Simulation summary

(116) Fe2 Si2 Zr1 surface in I4/mmm, tetragonal; r2SCAN; workfunction: 4.31 eV
inverse Heusler Fe2CoSi in F-43m, (210) surface; r2SCAN; workfunction: 4.34 eV